Q: What does r²SCAN give for ScTi2Pd3 (space group Cmmm)?
A: The mean Bader charge (Sc) is 1.57 e, the mean Bader charge (Ti) is 1.35 e and the mean Bader charge (Pd) is -1.43 e.

Q: What does r²SCAN give for Sc2Ti2GeSi (space group P4mm)?
A: The mean Bader charge (Sc) is 1.50 e, the mean Bader charge (Ti) is 0.73 e, the mean Bader charge (Ge) is -2.18 e and the mean Bader charge (Si) is -2.29 e.

Q: What does r²SCAN give for KInCr2O8 (space group R-3)?
A: The mean Bader charge (K) is 0.90 e, the mean Bader charge (In) is 2.10 e, the mean Bader charge (Cr) is 2.20 e and the mean Bader charge (O) is -0.92 e.

Q: What does r2SCAN+rVV10 give for Pt2S3 (platinum sesquisulfide) (space group R-3m)?
A: The mean Bader charge (Pt) is 0.34 e and the mean Bader charge (S) is -0.23 e.

Task: estimate the r²SCAN result for K2Cd(CO3)2 (space group R-3m).
Answer: mean Bader charge (K) 0.87 e, mean Bader charge (Cd) 1.47 e, mean Bader charge (C) 2.35 e and mean Bader charge (O) -1.32 e

Task: estimate the r²SCAN result for KNaCaSn (space group F-43m).
Answer: mean Bader charge (K) 0.63 e, mean Bader charge (Na) 0.76 e, mean Bader charge (Ca) 1.28 e and mean Bader charge (Sn) -2.67 e

Q: What does r²SCAN give for K2Na2IO6 (space group C2/m)?
A: The mean Bader charge (K) is 0.86 e, the mean Bader charge (Na) is 0.88 e, the mean Bader charge (I) is 3.64 e and the mean Bader charge (O) is -1.19 e.

Task: estimate the r²SCAN result for BaMgPd (space group Pnma).
Answer: mean Bader charge (Ba) 1.09 e, mean Bader charge (Mg) 1.14 e and mean Bader charge (Pd) -2.23 e

Q: What does r²SCAN give for Ti4IrAg (space group P4/mmm)?
A: The mean Bader charge (Ti) is 0.71 e, the mean Bader charge (Ir) is -1.81 e and the mean Bader charge (Ag) is -1.04 e.

Q: What does r²SCAN give for Y3CuGa3Sn2 (space group P-62m)?
A: The mean Bader charge (Y) is 1.58 e, the mean Bader charge (Cu) is -0.70 e, the mean Bader charge (Ga) is -0.41 e and the mean Bader charge (Sn) is -1.40 e.

Task: estimate the r²SCAN result for LaRh2Sn2 (space group P4/nmm).
Answer: mean Bader charge (La) 1.61 e, mean Bader charge (Rh) -1.01 e and mean Bader charge (Sn) 0.20 e

Q: What does r2SCAN+U give for Rb2MoF6 (space group P-3m1)?
A: The mean Bader charge (Rb) is 0.92 e, the mean Bader charge (Mo) is 2.61 e and the mean Bader charge (F) is -0.74 e.

Q: What does r²SCAN give for NbFe4Ru (space group F-43m)?
A: The mean Bader charge (Nb) is 1.17 e, the mean Bader charge (Fe) is -0.13 e and the mean Bader charge (Ru) is -0.63 e.

Q: What does r²SCAN give for Ra3Si6O9N4 (space group P3)?
A: The mean Bader charge (Ra) is 1.68 e, the mean Bader charge (Si) is 3.26 e, the mean Bader charge (O) is -1.66 e and the mean Bader charge (N) is -2.41 e.

Q: What does r²SCAN give for bcc metallic lead?
A: The mean Bader charge (Pb) is 0.00 e.

Task: estimate the r2SCAN+rVV10 result for Sr2PdAuSb2 (space group P-6m2).
Answer: mean Bader charge (Sr) 1.45 e, mean Bader charge (Pd) -0.80 e, mean Bader charge (Au) -0.91 e and mean Bader charge (Sb) -0.59 e

Q: What does r2SCAN+rVV10 give for SrGeSe3 (space group C2/m)?
A: The mean Bader charge (Sr) is 1.56 e, the mean Bader charge (Ge) is 1.05 e and the mean Bader charge (Se) is -0.87 e.

Q: What does r²SCAN give for FePd3Cu2 (space group Cmmm)?
A: The mean Bader charge (Fe) is 0.80 e, the mean Bader charge (Pd) is -0.40 e and the mean Bader charge (Cu) is 0.20 e.

Q: What does r²SCAN give for Sr2Ir4Ge3As (space group P-4m2)?
A: The mean Bader charge (Sr) is 1.41 e, the mean Bader charge (Ir) is -0.94 e, the mean Bader charge (Ge) is 0.32 e and the mean Bader charge (As) is -0.02 e.

Task: estimate the r²SCAN result for TaIr (space group P21/m).
Answer: mean Bader charge (Ta) 1.40 e and mean Bader charge (Ir) -1.40 e

Task: estimate the r²SCAN result for MnCo3 (space group I4/mmm).
Answer: mean Bader charge (Mn) 0.49 e and mean Bader charge (Co) -0.16 e

Task: estimate the r2SCAN+rVV10 result for (ClF2)(BF4) (space group P21/c).
Answer: mean Bader charge (B) 2.52 e, mean Bader charge (Cl) 1.47 e and mean Bader charge (F) -0.66 e

Task: estimate the r²SCAN result for Na2NiIO6 (space group C2/m).
Answer: mean Bader charge (Na) 0.89 e, mean Bader charge (Ni) 1.55 e, mean Bader charge (I) 3.68 e and mean Bader charge (O) -1.17 e

Task: estimate the r2SCAN+U result for Na2SrVO(PO4)2 (space group Pnma).
Answer: mean Bader charge (Na) 0.89 e, mean Bader charge (Sr) 1.68 e, mean Bader charge (V) 2.20 e, mean Bader charge (P) 3.87 e and mean Bader charge (O) -1.49 e

Task: estimate the r²SCAN result for Sr2PdPt3Sb4 (space group P-4m2).
Answer: mean Bader charge (Sr) 1.45 e, mean Bader charge (Pd) -0.53 e, mean Bader charge (Pt) -1.11 e and mean Bader charge (Sb) 0.24 e

Q: What does r²SCAN give for TlCr3S5 (space group C2/m)?
A: The mean Bader charge (Tl) is 0.67 e, the mean Bader charge (Cr) is 1.40 e and the mean Bader charge (S) is -0.97 e.

Q: What does r2SCAN+rVV10 give for Ba2AuBi3 (space group Pmm2)?
A: The mean Bader charge (Ba) is 1.31 e, the mean Bader charge (Au) is -0.86 e and the mean Bader charge (Bi) is -0.59 e.

Task: estimate the r2SCAN+rVV10 result for BaAsH (space group P21/m).
Answer: mean Bader charge (Ba) 1.39 e, mean Bader charge (As) -1.02 e and mean Bader charge (H) -0.37 e

Task: estimate the r²SCAN result for MnAgZn2 (space group P4/mmm).
Answer: mean Bader charge (Mn) 0.41 e, mean Bader charge (Ag) -0.25 e and mean Bader charge (Zn) -0.08 e

Q: What does r²SCAN give for MgCu5Zn2 (space group Immm)?
A: The mean Bader charge (Mg) is 1.55 e, the mean Bader charge (Cu) is -0.25 e and the mean Bader charge (Zn) is -0.14 e.

Q: What does r²SCAN give for GdPt2Ge2 (space group P4/nmm)?
A: The mean Bader charge (Gd) is 1.71 e, the mean Bader charge (Pt) is -1.17 e and the mean Bader charge (Ge) is 0.31 e.

Task: estimate the r²SCAN result for La12Ru6Sn (space group Im-3).
Answer: mean Bader charge (La) 0.93 e, mean Bader charge (Ru) -1.48 e and mean Bader charge (Sn) -1.72 e